Simulation summary

a free-standing (010) film of 8 cation layers cut from polar orthorhombic (Pca21) Hf0.5Zr0.5O2, polar axis c, Hf and Zr in alternate planes, with 2 H2O taken up on each face per 27 Å² cell
functional: one-shot HSE06 on r2SCAN+rVV10 orbitals and geometries
remark: not checked against measurements; sensitive to the arrangement of H; the k-mesh can miss a band edge
ionization energy averaged over both surfaces: 7.78 eV
electron affinity E_vac − EC (avg. of both sides): 1.95 eV
calculated band-gap energy (counting any surface states): 5.8 eV

a free-standing (110) film of 7 cation layers cut from cubic (Fm-3m) HfO2, bare, held to its symmetry
functional: HSE06 on r2SCAN+rVV10 geometries
remark: not checked against measurements; keeps its phase only while its symmetry is held; the k-mesh can miss a band edge
ionization energy averaged over both surfaces: 5.72 eV
electron affinity E_vac − EC (avg. of both sides): 1.30 eV
calculated band-gap energy (counting any surface states): 4.4 eV

isolated slab with 8 metal-atom layers built from bulk P42/nmc ZrO2 in the (112) orientation, hkl for a 3.6 × 3.6 × 5.2 Å cell, ε_biax = -3%, bare
functional: one-shot HSE06 on r2SCAN+rVV10 orbitals and geometries
remark: not checked against measurements; it may have no barrier to the lower form; only metastable; the k-mesh can miss a band edge
ionization energy averaged over both surfaces: 6.71 eV
electron affinity E_vac − EC (avg. of both sides): 2.05 eV
calculated band-gap energy (counting any surface states): 4.7 eV